Simulation summary

CuSn2O3 (P4mm), ε_[110] = +1.5%, uniaxial by r2SCAN+D3(BJ) => calculated band gap 0.00 eV
Ruddlesden-Popper Ba2SnO4 (I4/mmm), sheared by +4.5% between the [110] and [001] axes by HSE06 => calculated band gap 4.44 eV
Y2S2Te (Immm) by HSE06 => calculated band gap 2.64 eV
AuCl3 (P2_1/c), at 8 GPa by GW (G₀W₀@r2SCAN) => calculated band gap 2.28 eV
As4Se2S3 (C2/c) by HSE06+D3(BJ) => calculated band gap 1.39 eV
YZn2Ga2 (I4/mmm) by MS-PBEl => calculated band gap 0.00 eV
Cs2MnF4 (Fmmm) by LDA => calculated band gap 2.44 eV
ThZrTiO6 (Cm) by r2SCAN+rVV10 => calculated band gap 3.70 eV